Computed values

HSE06@PBE run on WMo2S6 (Cm), isolated sheet, 4L (remark: doubtful) finished: EA = 3.76 eV
r2SCAN+D3(BJ)-ATM run on strontium chloride (SrCl2) (Pnnm), (100)-oriented surface, 9.9 Å thick film finished: EA = 1.99 eV
DFT-PBEsol run on scandium aluminate (ScAlO3) (R3c), (11-20)-oriented surface, 5.1 Å thick film finished: EA = 2.87 eV
DFT (LDA) run on ZrSn3Se8 (P-3m1), isolated sheet, 2L finished: EA = 5.99 eV
r2SCAN+rVV10 run on NaYAsBr (R3m), (11-20)-oriented surface, 16.5 Å thick film finished: EA = 2.55 eV
DFT-PBE run on quartz (silica) (P3121), (0001)-oriented surface, 9.1 Å thick film finished: EA = 4.73 eV [observed: SiO2 (amorphous): electron affinity = 0.9 eV (298 K)]
DFT-PBE run on Hg3SSeTe (P3m1), (11-20) surface, 8.9 Å film finished: EA = 4.60 eV
DFT-PBEsol run on CdSiN2 (R3m), (11-20)-oriented surface, 6.3 Å thick film finished: EA = 4.59 eV
PW91 run on In3As2Sb (I-4m2), (100) surface, 4.4 Å film finished: EA = 3.60 eV
DFT-PBEsol run on Lu2Se3 (Immm), (010) surface, 8.3 Å film finished: EA = 4.04 eV
DFT (LDA) run on ordered In0.5Ga0.5P0.5Sb0.5 (R3m), (11-20)-oriented surface, 4.3 Å thick film finished: EA = 3.78 eV
PW91 run on MoS2, neutral S-on-Mo antisite in a sheet, under +1.5% of biaxial strain in its plane, 36-atom cell finished: EA = 5.01 eV
DFT-PBE run on ordered Sc0.8In0.2N (I4/mmm), (110)-oriented surface, 4.6 Å thick film finished: EA = 2.73 eV
DFT (r2SCAN) run on theta-Al2O3 (C2/m), (110) surface, 8.6 Å film finished: EA = 2.91 eV [observed: Al2O3 (phase not stated): electron affinity = 1 eV]
DFT-PBE run on monoclinic hafnium oxide (P21/c), (001)-oriented surface, 13.2 Å thick film finished: EA = 3.23 eV [observed: HfO2 (phase not stated): electron affinity = 2.7 eV]
SCAN run on CaCd2C3N6 (C2/m), (010)-oriented surface, 16.0 Å thick film finished: EA = 2.62 eV